{"compound": "C2 Cs1 Fe1 O6", "space_group": "R-3", "method": "r2SCANh", "heat of formation [eV atom⁻¹]": -1.70}
{"compound": "As1 In4 P3", "space_group": "Amm2", "method": "r2SCAN+rVV10", "total magnetic moment per atom [μ_B/atom]": 0.00}
{"compound": "Ca1 Ni2 Si1", "space_group": "Pmma", "system": "double counting: fixed, kelvin: 600", "method": "PBEsol+DMFT at 600 K with a fixed double counting", "relative DMFT spectral weight of the magnetic ions at the poorer gap edge (taken as 0 for no gap or a gap set by a wide band) [%]": 0.0}
{"compound": "MnF3", "space_group": "C2/c", "method": "r2SCAN+U", "current spin polarization P (maximized over direction) [%]": 0.0, "largest altermagnetic splitting between spin-up and spin-down bands [eV]": 0.00, "average AM spin splitting [eV]": 0.000, "altermagnetic (AM) stabilisation energy ΔE = min(E_non-AM) − min(EAM) [meV per magnetic atom]": -57.4}